Calculated properties

isolated neutral Ge–In atom pair, lowest state found, repulsive part of V(R), classical collision of moving In with stationary Ge, lab-frame projectile energy | scalar-relativistic r2SCAN (remark: not checked against measurements) | −(1/N)(dE/dx)_n at E = 258 eV 551 eV Å² | −(1/N)(dE/dx)_n at E = 774 eV 1070 eV Å² | −(1/N)(dE/dx)_n at E = 2581 eV 1980 eV Å²
cobalt disilicide in No. 225, free-standing 0.71 nm thick (100) film, ordered array of 7.1 hydrogen adatoms per nm² on the upper face of 5 atomic layers ending in silicon on both sides | PBEsol on rescaled r2SCAN geometries (remark: this method missed its lab check on elements' work functions) | work function Φ averaged over both faces 4.73 eV
net deposition reaction Ni(CH2CHCH2)2 (g) + 2 SiH4 (g) -> NiSi2 (s) + 3 C2H2 (g) + 6 H2 (g) | optB88-vdW//rev-vdW-DF2 (remark: this method missed its lab check, putting depositions too far uphill) | electronic energy change of the reaction, ΔE 4.91 eV | Gibbs reaction energy at 200 °C, all gases at 1 bar each 0.53 eV | Gibbs reaction energy at 300 °C, all gases at 1 bar each -0.23 eV | Gibbs reaction energy at 400 °C, all gases at 1 bar each -1.02 eV
gaseous BCl(NH3)⁺, doublet, cation of: amminechloroboron | ωB97X-D3(BJ) | d(B–Cl) 1.671 Å | d(B–N) 1.557 Å | Cl–B–N valence angle 121 degrees
TiNBr3 adsorbed on N/Ti-terminated TiN(100) | rev-vdW-DF2 (remark: this method missed its lab check) | formation energy taking Ti(s), HBr(g), NH3(g) and H2(g) as the reference states -6.70 eV
Nd-substituted GaN in the layered hexagonal phase, kept flat, with Nd at 8.33% cation-site occupancy, 0 GPa, Ga44Nd4N48 quasirandom supercell, single configuration | HSE06 on r2SCAN+rVV10 geometries (remark: not checked against measurements) | relative energy (wurtzite phase = 0) 431.1 meV per formula unit
Si-Ge oxidation reaction of SiH2(OH)-Ge(SiH3)3 (a molecular model of SiGe) with aqueous peroxyacetic acid, stepwise oxidative pathway, 1 M etchant, 3 added explicit waters | ωB97M-V/C-PCM//B3LYP-D4 (remark: this method missed its lab check; ωB97M-V's barriers for Ge and SiGe are far above those from measured etch rates) | Gibbs energy of activation at 25 °C taken as the largest increase from the reactants or any preceding minimum 85.6 kJ mol⁻¹ | common logarithm of the transition-state theory (TST) rate per bond per second in 1 molar etchant at 25 °C -2.2
O on S's site in free-standing monolayer MoS2 (2H) under 2% biaxial compression | rev-vdW-DF2 | favoured charge state q for E_F in the middle of the gap 0.00 e
gas-phase dissociation SiH2(NMe3) → SiH(NMe3) + H | PBE0-D3(BJ)//ωB97X-D3(BJ) (remark: not checked against measurements) | bond dissociation energy at 0 K 3.16 eV
clean Mo(110), N atom (in C2H6N; bonded to 2 C, and to 2 Mo of the surface) of the adsorbed product of the step SiMe3* → SiMe2* + Me* (earlier: SiMe3(NMe2) dissociates at its bond to NMe2), surface concentration Γ = 0.89 nm⁻² | PBEsol ΔSCF on r2SCAN+rVV10 geometries (remark: not checked against measurements; the product may have lower forms) | N 1s core-electron binding energy shift (ΔCEBE) from N with 2 C and one Si as bonded neighbours in an isolated DMATMS molecule, adsorbate-free work function added -0.50 eV
gas-phase ligand exchange between NbF5 and SiCl4 to form NbClF4 and SiCl3F | ωB97M-V//ωB97X-D3(BJ) | Eckart tunnelling correction κ for the highest-energy TS at 100 °C 1 | Eckart tunnelling correction κ for the highest-energy TS at 200 °C 1 | Eckart tunnelling correction κ for the highest-energy TS at 300 °C 1 | Eckart tunnelling correction κ for the highest-energy TS at 400 °C 1
NO adsorbed on Al/Co-terminated CoAl(110), 0.91 nm² surface supercell | rev-vdW-DF2 (remark: not checked against measurements; lies above a mixture of thinner and denser layers in rev-vdW-DF2) | average E_ads at 11.0 adsorbates/nm², negative for exothermic adsorption -2.13 eV | average E_ads at 16.5 adsorbates/nm², negative for exothermic adsorption -1.57 eV
underdense amorphous InGaZnO4 of density 4.75 g/cm³, Zn atom (bonded to 4 O; to 5 O without the defect; 2.07 Å from the defect) at an O vacancy (charge 0; the missing O was bonded to 1 In, 1 Ga and 2 Zn; nearest metals Zn at 2.1 Å, Ga at 2.2 Å, In at 2.3 Å, Zn at 2.4 Å and Zn at 3.0 Å) | DFT-r2SCAN (remark: such values missed their lab check; a learned potential made the glass) | ⁶⁷Zn NQCC (C_Q) -19.1 MHz | quadrupole asymmetry parameter η 0.68
dangling bond on a silicon atom with two nitrogen and one oxygen nearest neighbors, in the vicinity of the Si4O5N2/Si(001) interface, 1.9 Å into the amorphous Si4O5N2 from interface 1, total charge 0, reaction: Si• + HCl → Si-Cl + H | RPBE + transition-state theory with a kT/h prefactor (remark: one path at one site in one model; an end point may not be fully relaxed; not checked against measurements) | order of magnitude, log10(k/s⁻¹), of the forward rate with zero-point vibrational energy correction at 125 °C 3.4 | order of magnitude, log10(k/s⁻¹), of the forward rate with zero-point vibrational energy correction at 400 °C 7.5 | log10 k_r (s⁻¹, ZPE-corrected, T = 125 °C) 9.6 | log10 k_r (s⁻¹, ZPE-corrected, T = 400 °C) 11.2
amorphous In-Ga-Zn oxide (In:Ga:Zn = 1:1:4), Zn atom (with a share of the trapped electrons; neighbours O at 1.96 and 1.97 Å; nearest metal Zn at 2.42 Å; 1.66 Å from the defect) at an O vacancy holding one H (charge -1; as H on metal; the missing O was bonded to 4 Zn; nearest metals Zn at 1.5 Å, Zn at 1.7 Å, In at 2.1 Å, Zn at 2.7 Å and Zn at 3.3 Å) | LAK ΔSCF on r2SCAN geometries (remark: not checked against measurements; a learned potential made the glass; it may ionize in a larger cell; metals trap two of the electrons, and in HSE06 such forms are almost never as stable as charge +1; without the cell's charged background, about 0.2 eV higher per unit of positive charge) | zinc 2p core-level binding energy minus its mean value in the film without defects -0.24 eV
zinc-blende GaAs in F-43m, interstitial C | r2SCAN with HSE06 band edges (remark: a lower state may be missing; spin-orbit coupling matters here, and is left out) | (0/1+) level relative to the valence band maximum 0.44 eV | (0/1+) level's depth below the conduction band minimum 0.92 eV | (1-/0) level relative to the valence band maximum 1.02 eV | (1-/0) level's depth below the conduction band minimum 0.34 eV
gas-phase ion-pair formation e⁻ + SiEt2 → SiEt⁺ + C2H5⁻ + e⁻ | B2GP-PLYP-D3(BJ)//ωB97X-D3(BJ) (remark: not checked against measurements) | thermochemical threshold E_th(0 K) 10.00 eV
Zn at the (10-13)[1-210] symmetric tilt grain boundary in hcp Ru, substituting for Ru 3.6 Å from the boundary plane, one solute atom per 0.67 nm² | DFT-r2SCAN (remark: this method missed its lab check) | E_seg relative to a substitutional site in bulk Ru (negative if bound) -0.09 eV
NiSi in Pnma | RPBE + defect scattering theory (remark: not checked against measurements; this defect holds the excess only below a site fraction of about 5e-03 at 400 °C) | residual resistivity per at.% excess Si in the dilute limit, with Ni vacancies as the compensating defect 21.6 micro-ohm cm
substitutional N on the O site in amorphous In-Zn-O (In:Zn = 1:3), site: O, original neighbors: In 2.08 Å, In 2.11 Å, Zn 2.15 Å, In 2.35 Å | HSE06 (relaxed in HSE06) (remark: a learned potential made the glass; not checked against measurements, and a related check on crystals missed; one site in one model) | reaction energy ΔE for V_O (charge 0) + ½N2 → filled site (charge -1) with E_F at the conduction band minimum (negative if favourable) 1.43 eV | reaction energy ΔE for V_O (charge +2) + ½N2 → filled site (charge -1) with E_F at the conduction band minimum (negative if favourable) 1.92 eV
Ruddlesden-Popper Sr3Ti2O7 supercell (2 f.u.) in which Ba replaces 4 of the Sr atoms, lowest arrangement found, stress-free, space group Fmm2, the ideal Ruddlesden-Popper cell's axes a ≤ b | DFT-PBEsol (remark: the same calculation in PBEsol on the r2SCAN+rVV10 structure missed its lab check) | ε_∞ along a 5.57 | high-frequency dielectric constant along b 5.57 | clamped-ion dielectric constant in the c direction 5.39
PH3 on Si-terminated RhSi(011) in the MnP structure, indexed with b < a < c | detailed balance with unit sticking on optB88-vdW//rev-vdW-DF2 (remark: the same calculation in rev-vdW-DF2 missed its lab check on binding energies) | lg(k_des/s⁻¹) at T = 200 °C 5.5 | lg(k_des/s⁻¹) at T = 300 °C 7.3 | lg(k_des/s⁻¹) at T = 400 °C 8.6
Si2H6 adsorbed on dehydrated a-SiO2 with strained, exposed Si sites and a free OH density of 1.4 nm⁻², molecular adsorption, coverage 0.69 nm⁻² | HSE06-D3//r2SCAN+rVV10 (remark: the same calculation in r2SCAN+rVV10 missed its lab check; one small patch, and a learned potential made the glass; the surface is metastable, as it has a lower form; at best metastable, as a reacted form is lower in r2SCAN+rVV10) | energy of adsorption, negative when adsorption is favorable -0.66 eV
bare AlN(10-10), band of the umbrella of CH3 bonded to Si (mixed with the umbrella of CH3 bonded to Al and Si; 2 modes per cell) at the reacting site after the step SiMe3(NMe2) → SiMe3* + NMe2*, 0.9 nm² supercell | r2SCAN+rVV10 (remark: the product may have lower forms) | intensity-weighted band center in the harmonic approximation 1263 cm⁻¹